DFT results

We ran r²SCAN+rVV10 on α-NaFeO2-type SrHfN2 in R-3m and found that its calculated smallest valence-to-conduction band separation at the same k-point is 1.19 eV.
We ran HSE on AgMgF3 in R-3 and found that its calculated smallest valence-to-conduction band separation at the same k-point is 3.99 eV.
We ran r²SCAN on bismuth orthophosphate (BiPO4) in I41/amd and found that its calculated smallest valence-to-conduction band separation at the same k-point is 5.22 eV.
When 1T-ZrS2 in P-3m1 is calculated with HSE, the calculated smallest valence-to-conduction band separation at the same k-point is 2.38 eV.
When BaPdF6 in R-3 is calculated with r²SCAN, the calculated smallest valence-to-conduction band separation at the same k-point is 2.67 eV.
When Li2BaSiSe4 in I-42m is calculated with HSE, the calculated smallest valence-to-conduction band separation at the same k-point is 2.81 eV. In experiments on Li2BaSiSe4 (I-42m), the band gap is 2.47 eV (tetragonal).
When BaGeP2 in I-42d is calculated with HSE, the calculated smallest valence-to-conduction band separation at the same k-point is 1.44 eV.
When ilmenite-type LiAsO3 in R-3 is calculated with HSE, the calculated smallest valence-to-conduction band separation at the same k-point is 6.23 eV, the ρ is 4.53 g cm⁻³ and the signed distance to the hull of all other phases (positive above) is -23 meV per atom. Experiment gives LiAsO3 (C2/c) a density of 3.66 g/cm³ (single crystal, pycnometry).